Simulation summary

| formula | symmetry | system | functional | d(Ru–Ru) (most elongated Ru–Ru bond, shear strain γ = 0%) [Å] | d(Ru–Ru) (most elongated Ru–Ru bond, shear strain γ = 1.4%) [Å] | d(Ru–Ru) (most elongated Ru–Ru bond, shear strain γ = 3.5%) [Å] | d(Ru–Ru) (most elongated Ru–Ru bond, shear strain γ = 7%) [Å] |
|---|---|---|---|---|---|---|---|
| Ru | Fm-3m, cubic | pure shear stress on the (111) plane in the [-1-12] direction | r²SCAN | 2.676 | 2.685 | 2.698 | 2.725 |